DFT results

At the OFR2 level, trigonal AlC2Hf2Zr3 [#156] shows a DOS within ~0.2 eV of E_F of 0.413 states/eV per atom.